Simulation summary

surface reaction N2H4(ads) → 2 NH2(ads) on Mo(110) with CO preadsorbed at a coverage of 7.1 nm⁻², lateral cell area: 1.12 nm² | harmonic transition-state theory on RPBE//rev-vdW-DF2 (remark: any barrier to entering the layer is left out) | log10 of the reactive sticking coefficient at 300 °C, neglecting site blocking by the layer 0.0
gaseous Sn(NMe2)4, name: tetrakis(dimethylamido)tin (TDMASn) | binary-encounter-Bethe (BEB) theory on G0W0 levels//ωB97X-D3(BJ) (remark: not checked against measurements) | 8 eV total electron ionisation (EI) cross-section 0.0191 Å² | 10 eV total electron ionisation (EI) cross-section 1.16 Å² | 12 eV total electron ionisation (EI) cross-section 2.70 Å² | 15 eV total electron ionisation (EI) cross-section 6.29 Å² | 20 eV total electron ionisation (EI) cross-section 14.9 Å² | 30 eV total electron ionisation (EI) cross-section 27.3 Å²
zinc indium gallium oxide (ZnInGaO4) in R3m, Mg_Ga center, ordered host, 1×10²⁰ defects per cm³ in charge state -1, excluding free-carrier scattering | HSE06 (partly with r²SCAN force constants) + T-matrix and Boltzmann transport (remark: the same calculation in r2SCAN missed its lab check on dopants that give free carriers; the defect's scattering is probably a little low; the real, disordered material conducts heat much less well) | average defect scattering rate of 1.5 THz phonons from the force-constant difference alone 0.23 ns⁻¹ | average defect scattering rate of 2 THz phonons from the force-constant difference alone 0.80 ns⁻¹
RuSi in Pm-3m, in uniaxial strain normal to (110), lateral lattice held | r²SCAN (remark: past the first instability in r2SCAN) | effective elastic modulus of the slowest sound wave at tensile strain ε = 9% 36.4 GPa | effective elastic modulus of the slowest sound wave at tensile strain ε = 12% 24.1 GPa | effective elastic modulus of the slowest sound wave at tensile strain ε = 18% 7.0 GPa
(-111)-oriented monoclinic HfO2 with a hydroxylated surface holding 2.3 terminal OH, 2.3 bridged OH and 2.3 H2O per square nanometre, Zr atom (in C9H17N2Zr; bonded to 2 N and 5 C, and to 2 O of the surface) of the adsorbed product of the step O-H* + ZrCp(NMe2)3 → O-Zr(C5H5)(NMe2)2* + HNMe2, surface coverage 0.76 nm⁻² | r²SCAN ΔSCF on r²SCAN+rVV10 geometries (remark: its lab check passed, but had no case like this; its calibration, in a metal, may not carry over; the product may have lower forms; less sure for a transition metal in a compound) | Zr 3d5/2 binding energy (referenced to the vacuum level of the adsorbate-free surface, calibrated to one measured line) 185.49 eV
baddeleyite (O2Zr), Pt_Zr center, charge -3, spin 1/2, about C1 symmetry, nucleus: O with 3 Zr at 2.10 to 2.19 Å and 1 Pt at 2.33 Å, 2.33 Å from the atom with the most spin | HSE06 (remark: this charge is never the stable one) | p contribution to the site's PAW-sphere spin magnetisation 0.117 electrons
interstitial Ni atom in densified a-SiO2, defect charge -1, EF at mid-gap, mean over cells (lowest-energy site in each) | PBEsol on r²SCAN geometries (remark: not checked against measurements; the glass is a bond-switching model) | dissolution energy relative to bulk Ni 4.86 eV | solution energy relative to an isolated Ni atom -0.60 eV
In-Ga-Zn oxide (amorphous, 3:1:2 metal atomic ratio), In atom (with a share of the trapped electrons; neighbours O at 2.13, 2.21, 2.28 and 2.43 Å; H at 2.22 Å; nearest metal In at 2.73 Å; 1.96 Å from the defect) at an O vacancy holding one H (charge -1; as H on metal; the missing O was bonded to 3 In and 1 Ga; nearest metals In at 2.0 Å, Ga at 2.1 Å, In at 2.2 Å, In at 2.2 Å and Zn at 3.3 Å) | HSE06 ΔSCF on r²SCAN geometries (remark: not checked against measurements; a learned potential made the glass; it may ionize in a larger cell; metals trap two of the electrons, and in HSE06 such forms are almost never as stable as charge +1; without the cell's charged background, about 0.2 eV higher per unit of positive charge) | XPS chemical shift ΔEb of the In 3d level relative to its mean in the defect-free film -0.53 eV
Si dangling bond (backed by three Si) with added F near the interface of HfO2/SiO2 on Si(001), depth 0.6 Å in the Si, upper (001) face against SiO2, interface 1 | HSE06 (remark: one site in one model; the site was built around H, so may be tight; a lower structure may be missing; not checked against measurements) | energy change on passivation, with atoms exchanged with F2 molecules and the Fermi level at the centre of the silicon band gap (negative if energy is released) -4.88 eV | ΔE_pass (from HF, 1/2 H2 released, EF at Si midgap, negative if exothermic) -1.97 eV
a Ga dangling bond (backed by three As) near the interface of HfO2 on GaAs(110), 1.0 Å into the GaAs from interface 1, the upper (110) face of GaAs against HfO2, total charge +1, reaction: Ga-H + H on an anion → bare Ga + H2 | r²SCAN (remark: one path at one site in one model; the reactants have a lower arrangement; not checked against measurements) | ΔE‡ (forward) 0.44 eV | reaction energy, ΔE 0.13 eV
gas-phase dissociative ionization e⁻ + TiF(NMe2) → TiF + NMe2⁺ (rearranged) + 2 e⁻ | B2GP-PLYP-D3(BJ)//ωB97X-D3(BJ) (remark: not checked against measurements) | thermochemical threshold at 0 K 9.34 eV
NbN in Fm-3m, under a constant hydrostatic pressure of 4 GPa, in tension along [111], other stresses relaxed, stress and strain counted from the hydrostatic state | r²SCAN (remark: in r2SCAN the structure is unstable, or nearly so, even before it's strained) | volume change at 45% tensile strain 20.1 % | volume change at 47.5% tensile strain 21.8 % | volume change at 50% tensile strain 23.4 % | volume change at 52.5% tensile strain 25.1 % | volume change at 55% tensile strain 26.8 % | volume change at 57.5% tensile strain 28.6 %